With HSE06, we obtain for a neutral oxygen vacancy (site 1 of 3) in SnAl2O4 in No. 40 (42-atom supercell, elemental reference states) an energy of formation of 5.9 eV. With PET-OMAD-S (machine-learned potential), we obtain for a neutral calcium vacancy in Ca2Pt4NiGe3 in No. 115 (30-atom supercell, elemental reference states) an energy of formation of 3.5 eV.